## hydrogen interstitial near the heterointerface of an amorphous HfO2 film on amorphous SiO2, depth of 5.5 Å in amorphous HfO2 from interface 2, 1 O neighbor(s) in charge state +2, 3 Hf neighbor(s) in charge state -1
HISS results
remark: one site in one model; the glass itself may hold the carrier; a charge may be bound only by the small cell; the same calculation in HSE06 missed its lab check
(+2/+1) charge transition level above the VBM of amorphous HfO2: 0.13 eV

## near-interfacial V_O in an amorphous HfO2/Al2O3 bilayer, both layers amorphous, 0.5 Å deep in the a-HfO2 layer measured from interface 2, bonded to 1 Al and 3 Hf
HSE results
remark: one site in one model; not converged with the cell's size; a lower structure may be missing; this method missed its lab check
(+2/0) charge transition level above the VBM of amorphous HfO2: 3.86 eV
EC − Et (+2/0, a-HfO2): 1.70 eV
(+2/0) charge transition level above the VBM of amorphous Al2O3: 3.61 eV
EC − Et (+2/0, a-Al2O3): 1.83 eV